Simulation summary

The etch step H(g) → H (on the site's own Ge), with the surface's Ge-Ge (the named bond) parted (the first reaction of H• near the Ge-Ge back bond of (*Ge)2GeH2; once the site has reacted with 1 H2) on Ge(111), with one H on each top Ge atom (1.25 nm² cell) was studied in r²SCAN+rVV10, where its change in the cell's outward dipole (with the products adsorbed, from the surface before the step) equals -0.01 e Å.

Within r²SCAN+rVV10, the etch step (*O)SiF3 + H(g) → *OH + SiF3(g) (H• breaking the last Si-O back bond, from the O side; once the site has reacted with 1 HF) on α-quartz SiO2(0001) with a silanol number of 9.7 OH/nm² (all geminal) (1.44 nm² supercell) is found to have a change in the cell's outward dipole (after the step, with any gaseous product gone, from the surface before the step) of 0.05 e Å.

The etch step (*N)2(*NH)SiCl + HCl(g) → (*N)(*NH)SiCl2 + *NH (HCl breaking the Si-N back bond (to *N)) on β-Si3N4(0001) with 6.0 Cl and 6.0 NH per nm² (1.50 nm² cell) was studied in r²SCAN+rVV10 (remark: the product is barely a minimum), where its change in the cell's outward dipole (with the products adsorbed, from the surface before the step) equals -0.15 e Å.

The etch step (*C)3CH + CH3(g) → (*C)3C• + CH4(g) (CH3• taking H) on diamond(111) fully capped with H (one H per top C, 1.0 ML) (0.88 nm² supercell) was studied in r²SCAN+rVV10, where its change in the cell's outward dipole (at the transition state, from the surface before the step) equals -0.08 e Å and its change in the cell's outward dipole (after the step, with any gaseous product gone, from the surface before the step) equals -0.06 e Å.